a-InGaZnO (In:Ga:Zn = 2:1:2), In atom (bonded to 4 O and 1 H; to 5 O without the defect; 2.17 Å from the defect) at an O vacancy holding two H (charge +2; as one H on metal and a hydroxyl; the missing O was bonded to 1 In, 1 Ga and 1 Zn; nearest metals Ga at 1.7 Å, In at 2.3 Å, Zn at 2.4 Å, In at 3.3 Å and Zn at 3.4 Å)
functional: r2SCAN
remark: such values missed their lab check, which had only other elements; a learned potential made the glass
¹¹⁵In C_Q: -263 MHz
quadrupolar asymmetry: 0.64

a-InGaZnO (In:Ga:Zn = 3:1:1), In atom (bonded to 5 O; 2.90 Å from the defect) at interstitial H (charge -1; as a hydroxyl; nearest metals Zn at 2.6 Å, In at 2.9 Å, In at 2.9 Å, Ga at 3.0 Å and In at 3.1 Å)
functional: r2SCAN
remark: such values missed their lab check, which had only other elements; a learned potential made the glass; it may ionize in a larger cell; metals trap two of the electrons, and in HSE06 such forms are almost never as stable as charge +1
¹¹⁵In C_Q: 235 MHz
quadrupolar asymmetry: 0.62